Computed values

compound & symmetry & system & method & remark & result \\
\hline
L12 VPt₃(111) & - & 4.5 Å film & BLYP & doubtful: it includes the strain energy of another functional's geometry & surface energy γ 1.07 J/m² \\
MgHgZn2S4 & P3m1 & (11-20) surface, 3.9 Å film & PBEsol & - & E_vac − E_CBM 3.74 eV \\